First-principles data

compound & symmetry & system & functional & remark & result \\
\hline
monoclinic ZrO2 & P21/c & C on O's site next to La on Zr's site, charge 0, spin 1/2, on the O site with 4 Zr at a mean 2.21 Å, about C1 symmetry, nucleus: Zr with 6 O at 2.03 to 2.22 Å and 1 C at 2.54 Å, 2.54 Å from the atom with the most spin & HSE06 hybrid DFT & - & net f spin on the atom (in its PAW sphere) 0.001 electrons \\
CH$_{3}$CH$_{2}$O on Ir(111) precovered with C5HF6O2 (hfac) at 1.9 per nm² & - & 1.61 nm² cell, hfac: hexafluoroacetylacetonate & r2SCAN+rVV10//rev-vdW-DF2 & the same calculation in rev-vdW-DF2 missed its lab check on clean surfaces & formation energy (against CH4(g), H2O(g) and H2(g)) 1.55 eV \\
In-Zn-O in the amorphous phase (In:Zn at. ratio 1:5) & - & O atom (neighbours Zn at 1.97 Å (which has 4 O), In at 2.06 Å (4 O), In at 2.10 Å (5 O); 2.43 Å from the defect) at an O vacancy holding one H (charge +1; as H on metal; the missing O was bonded to 2 In and 2 Zn; nearest metals Zn at 1.9 Å, In at 2.2 Å, In at 2.4 Å, Zn at 2.7 Å and Zn at 3.6 Å) & LAK ΔSCF on r2SCAN geometries & not checked against measurements; a learned potential made the glass; without the cell's charged background, about 0.2 eV higher per unit of positive charge & core-level O 1s binding-energy shift (relative to its element's mean in the defect-free film) 0.24 eV \\
In-Ga-O in the amorphous phase (In:Ga at. ratio 1:2) & - & Ga atom (bonded to 4 O; to 5 O without the defect; 2.97 Å from the defect) at an O vacancy (charge +2; the missing O was bonded to 1 In and 2 Ga; nearest metals In at 2.1 Å, Ga at 2.2 Å, Ga at 2.4 Å, Ga at 3.0 Å and Ga at 3.7 Å) & r2SCAN meta-GGA & not checked against measurements; a learned potential made the glass; includes a lasting rearrangement of the glass; without the cell's charged background, about 0.2 eV higher per unit of positive charge; with the core hole its sign may differ & initial-state Ga 1s binding-energy shift (relative to its element's mean in the defect-free film) 0.84 eV; initial-state Ga 1s binding-energy shift (relative to the same atom without the defect) 0.73 eV \\
reaction Ni(CH3N(CH3)CH2CHN(CH3)CH3)Cl2* → NiCl2* + CH3N(CH3)CH2CHN(CH3)CH3* on Ni-terminated δ-Ni2Si(100) (axes b < a < c) & - & - & rev-vdW-DF2 & - & Ni-N distance in the transition state (breaking bond) 2.81 Å; magnitude of the transition state's imaginary frequency (rigid slab) 39 cm-1; net Bader charge on the adsorbate in the transition state -0.79 e; zero-point correction to the forward barrier -0.03 eV \\
adatom of N on free-standing monolayer ZrNCl (β) & - & - & dielectric-dependent range-separated hybrid r2SCAN & a further charge may be stable & highest stable charge 1 e; lowest stable charge 0.00 e \\
bare (0001)-oriented cobalt surface & - & surface Co atom (bonded to H and 9 Co, and to N of the adsorbate; 0.2 Å above the adsorbate-free surface's top heavy atom) beside the adsorbed product of the step NH3 → NH2* + H* (NH3 dissociates at a bond to H), coverage 1.19 per nm² & r2SCAN ΔSCF on r2SCAN+rVV10 geometries & the product may have lower forms; about the mean of a spin-split line & core-level Co 2p3/2 binding-energy shift (relative to the substrate's own line) -0.01 eV; initial-state part of the Co 2p3/2 shift (relative to the substrate's own line) -0.09 eV; final-state (screening) part of the Co 2p3/2 shift (relative to the substrate's own line) 0.08 eV \\
MFM capacitor at V = 0 (film: Pca21 ZrO$_{2}$ (001), both electrodes: TiN (111) with Ti termination) & - & 8 cation planes thick, rock-salt TiN strained to fit the film, abrupt single-domain model, polarization counted from cubic fluorite, with 1/2 O removed and 1/2 N added for each outermost cation at its top interface, polarized away from the top interface & RPBE on r2SCAN+rVV10 geometries & not checked against measurements; includes any change in the interface's reconstruction & energy change from the stoichiometric interface (relative to O2 and N2 at 0 K, uncorrected) 1.95 eV per O replaced \\
reaction Ti(CH3)Cl3* + Si* → Ti(CH3)Cl2* + SiCl* on Si-terminated C54-TiSi2(111) precovered with 8.8 Si per nm² & - & 1.36 nm² cell & harmonic transition-state theory on RPBE//rev-vdW-DF2 & the barrier may be too low, as DFT didn't follow the whole path; DFT didn't follow the whole path; may be too fast, as any rise to the separated fragments isn't counted & log10 of the forward rate constant in s⁻¹ (200 °C, per site at unit coverages) 9.8; log10 of the forward rate constant in s⁻¹ (300 °C, per site at unit coverages) 10.3; log10 of the forward rate constant in s⁻¹ (400 °C, per site at unit coverages) 10.6 \\
SiH$_{3}$N(CH$_{3}$)$_{2}$* → SiH$_{2}$N(CH$_{3}$)$_{2}$* + H* step on PtSi(011) with Si termination, axes b < a < c, and 5.1 F per nm² preadsorbed & - & 1.58 nm² cell & r2SCAN+rVV10//rev-vdW-DF2 & the same calculation in rev-vdW-DF2 missed its lab check on clean surfaces' barriers; the surface itself rearranges; the layer rearranges into a higher form than its reference, and a lower one may exist; any barrier to entering the layer is left out; DFT didn't follow the whole path & energy of the transition state relative to the gas-phase reactant -0.36 eV \\
wurtzite AlN & - & S-Sc pair (S$_\text{N}$–Sc$_\text{Al}$), charge 0, spin 1/2, about Cs symmetry, nucleus: Al with 4 N at 1.84 to 1.91 Å, 3.1 Å from the atom with the most spin, mean of 2 alike & DD-PBE0 on HSE06 geometries & the sign means little, as η is near 1 & quadrupole coupling eQVzz/h of ²⁷Al -3.90 MHz \\
α-Ga$_{2}$O$_{3}$ & - & Mn interstitial (Mn$_\text{i}$) & DD-RSH-CAM & a lower state may be missing; less sure for a partly filled d or f shell; the host's gap may be too wide; this method missed its lab check & transition level above valence band (+4/+3) 1.88 eV; transition level below conduction band (+4/+3) 4.01 eV; transition level above valence band (+3/+2) 3.10 eV; transition level below conduction band (+3/+2) 2.79 eV; transition level above valence band (+2/+1) 5.54 eV; transition level below conduction band (+2/+1) 0.35 eV \\
(110) CuCl & - & reaction Cu* + Cl* + Htfac(g) → Cu(tfac)* + HCl(g) (tfac = trifluoroacetylacetonate) at a top Cu atom (originally bonded to 3 Cl), 1.60 nm² cell & RPBE//r2SCAN+rVV10 & not checked against measurements; the whole slab distorted, so it may not be the real surface & reaction energy of the ligand's uptake 1.58 eV \\
gas-phase ion-pair formation e⁻ + NbCl5(OMe2) → NbCl5⁻ + Me2O⁺ + e⁻ & - & - & ωB97M-V//ωB97X-D3(BJ) & not checked against measurements & thermochemical threshold energy at 0 K 7.11 eV \\
bare bixbyite In2O3(111) & - & F atom (bonded to 3 In of the surface) of reacted MoF6 (split into F5MoO (with O from the slab, on In) and F (on In)), coverage 0.56 per nm² & PBEsol ΔSCF on r2SCAN+rVV10 geometries & not checked against measurements; other products may be lower & core-level F 1s binding-energy shift (relative to F bonded to Mo in gaseous MoF6) -3.51 eV \\
gaseous CoCp(vtms) & - & name: (cyclopentadienyl)(vinyltrimethylsilane)cobalt & ωB97M-V//ωB97X-D3(BJ) & spin-contaminated & change in the anion's energy on relaxing from the neutral's geometry -0.33 eV \\